Computed values

With B3LYP-D4/C-PCM, we obtain for the rupture of the Si–N bond of Si(NH$_{2}$)$_{2}$(OH)-NH$_{2}$ (a molecular model of silicon nitride) by the HF$_{2}$⁻ anion together with the NH$_{4}$⁺ cation in water (extra explicit H2O: 3, etchant: 1 mol/L, preassociated, mechanism: associative) (remark: this method missed its lab check; ωB97M-V's Si-N barriers are far below those from measured etch rates) a Gibbs energy rise at 25 °C (between the two points that set ωB97M-V's barrier) of 14.3 kJ/mol. With B3LYP-D4/C-PCM, we obtain for the reaction in which aqueous H$_{2}$O$_{2}$ oxidizes the silicon–silicon bond of the Si(OH)$_{3}$-Si(GeH$_{3}$)$_{3}$ cluster model for SiGe (1 M etchant, +3 explicit H2O, multi-step oxidation) (remark: this method missed its lab check) a Gibbs energy rise at 25 °C (between the two points that set ωB97M-V's barrier) of 87.6 kJ/mol. With B3LYP-D4/C-PCM, we obtain for the aqueous cleavage of the Si-C bond of SiF3-CH2OH (a cluster model of a low-k film, as made or after a plasma) by HF2⁻ (3 further explicit waters, etchant at 1 mol/L, associative path) (remark: this method missed its lab check) a Gibbs energy rise at 25 °C (between the two points that set ωB97M-V's barrier) of 123.3 kJ/mol. With B3LYP-D4/C-PCM, we obtain for the reaction of HF$_{2}$⁻ with the SiGe oxide model cluster Ge(OH)$_{3}$-OSiH$_{3}$ in water that breaks the Ge–O bond (associative pathway, 2 additional explicit waters, etchant concentration 1 mol/L) (remark: this method missed its lab check) a Gibbs energy rise at 25 °C (between the two points that set ωB97M-V's barrier) of 39.2 kJ/mol. Calculations on the aqueous cleavage of the Si-O bond of SiF3-OGa(OH)2(H2O) (a cluster model of a silicate of Ga) by HF with H3O⁺ (3 further explicit waters, etchant at 1 mol/L, its parts already together, associative path) with B3LYP-D4/C-PCM (remark: this method missed its lab check; the metal has fewer neighbors than in many solids, so may react far more easily than its film; the metal may hold too few waters; forms with a further bridge, which can be much lower, were left out) yield a Gibbs energy rise at 25 °C (between the two points that set ωB97M-V's barrier) of 39.9 kJ/mol. Calculations on the aqueous cleavage of the Si-O bond of Si(OH)2-O in the ring Si(OH)2O(SiH2O)2 (a cluster model of strained SiO2) by F⁻ with NH4⁺ (extra explicit H2O: 3, etchant: 1 mol/L, preassociated, mechanism: associative) with B3LYP-D4/C-PCM (remark: this method missed its lab check) yield a Gibbs energy rise at 25 °C (between the two points that set ωB97M-V's barrier) of 48.0 kJ/mol. Calculations on the aqueous cleavage of the Si-C bond of SiF$_{3}$-CH$_{2}$Cl (a cluster model of a low-k film, as made or after a plasma) by water (associative reaction in pure water with 3 more waters included explicitly) with B3LYP-D4/C-PCM (remark: this method missed its lab check) yield a Gibbs energy rise at 25 °C (between the two points that set ωB97M-V's barrier) of 143.7 kJ/mol. With B3LYP-D4/C-PCM, we obtain for cleavage of Si-Ge in Si(OSiH$_{3}$)$_{2}$(GeH$_{3}$)-GeH$_{3}$ by aqueous F⁻ (model cluster for SiGe with its native oxide on top) (associative pathway, 3 additional explicit waters, etchant concentration 1 mol/L) (remark: this method missed its lab check; ωB97M-V's barriers for Ge and SiGe are far above those from measured etch rates) a Gibbs energy rise at 25 °C (between the two points that set ωB97M-V's barrier) of 65.8 kJ/mol. With B3LYP-D4/C-PCM, we obtain for F⁻-induced Si–Si bond scission in the silicon model cluster Si(SiH$_{3}$)F$_{2}$–SiH$_{3}$ in water (1 extra explicit H2O, 1 M etchant, associative mechanism) (remark: this method missed its lab check; rough, as its top isn't a saddle; with so few waters the barrier may be far off) a Gibbs energy rise at 25 °C (between the two points that set ωB97M-V's barrier) of 80.9 kJ/mol. Calculations on the aqueous cleavage of the Sn-O bond of Sn(OH)F2-OSn(OH)3 (a cluster model of SnO2) by H3PO4 (3 further explicit waters, etchant at 1 mol/L, a path on which the metal first binds the new group) with B3LYP-D4/C-PCM (remark: this method missed its lab check; rough, as its top isn't a saddle; the metal has fewer neighbors than in many solids, so may react far more easily than its film; the metal may hold too few waters; ωB97M-V's barriers on metals are below measured ones; forms with a further bridge, which can be much lower, were left out) yield a Gibbs energy rise at 25 °C (between the two points that set ωB97M-V's barrier) of 56.4 kJ/mol. With B3LYP-D4/C-PCM, we obtain for the aqueous cleavage of the Si-H bond of SiH2(OH)-H by HF (3 further explicit waters, etchant at 1 mol/L, associative path) (remark: this method missed its lab check) a Gibbs energy rise at 25 °C (between the two points that set ωB97M-V's barrier) of 74.2 kJ/mol. With B3LYP-D4/C-PCM, we obtain for the aqueous cleavage of the Si-O bond of Si(OH)2F-OSiH3 (a cluster model of SiO2) by OH⁻ (4 further explicit waters, etchant at 1 mol/L, associative path) (remark: this method missed its lab check) a Gibbs energy rise at 25 °C (between the two points that set ωB97M-V's barrier) of 72.0 kJ/mol. With B3LYP-D4/C-PCM, we obtain for the reaction of SiH(SiH$_{3}$)F-SiH$_{3}$ with H$_{2}$O$_{2}$/NH$_{3}$ in water (Si-Si bond oxidation, silicon cluster model) (3 extra explicit H2O, preassociated etchant at 1 mol/L, multistep oxidation) (remark: this method missed its lab check) a Gibbs energy rise at 25 °C (between the two points that set ωB97M-V's barrier) of 33.7 kJ/mol. With B3LYP-D4/C-PCM, we obtain for aqueous-phase Si–O bond breaking by H$_{3}$PO$_{4}$ in the Si(OH)$_{3}$-OC$_{2}$H$_{5}$ cluster modelling deposited SiO$_{2}$ (associative pathway, 3 additional explicit waters, etchant concentration 1 mol/L) (remark: this method missed its lab check) a Gibbs energy rise at 25 °C (between the two points that set ωB97M-V's barrier) of 63.7 kJ/mol. Calculations on the aqueous cleavage of the Si-Si bond of SiH3-SiH3 (a cluster model of silicon) by HF (6 further explicit waters, etchant at 1 mol/L, associative path) with B3LYP-D4/C-PCM (remark: this method missed its lab check) yield a Gibbs energy rise at 25 °C (between the two points that set ωB97M-V's barrier) of 117.2 kJ/mol. Calculations on the aqueous cleavage of the Si-B bond of SiH2(OH)-BH3⁻ (a cluster model of boron-doped silicon) by acid hydrolysis with H3O⁺ (explicit solvation by 3 extra waters, 1 molar etchant, direct channel, not via an adduct) with B3LYP-D4/C-PCM (remark: this method missed its lab check; probably too high, as the hydronium must stay beside the bond) yield a Gibbs energy rise at 25 °C (between the two points that set ωB97M-V's barrier) of 58.7 kJ/mol. Calculations on the reaction of OH⁻ with the SiGe oxide model cluster Ge(OH)$_{3}$-OSiH$_{3}$ in water that breaks the Ge–O bond (associative pathway, 4 additional explicit waters, etchant concentration 1 mol/L) with B3LYP-D4/C-PCM (remark: this method missed its lab check) yield a Gibbs energy rise at 25 °C (between the two points that set ωB97M-V's barrier) of 26.0 kJ/mol. With B3LYP-D4/C-PCM, we obtain for the acidic hydrolysis of Si(OH)$_{3}$-OH at the Si-O bond by H$_{3}$O⁺ in aqueous solution (no further explicit waters, etchant at 1 mol/L, associative path) (remark: this method missed its lab check; with so few waters the barrier may be far off) a Gibbs energy rise at 25 °C (between the two points that set ωB97M-V's barrier) of 52.6 kJ/mol.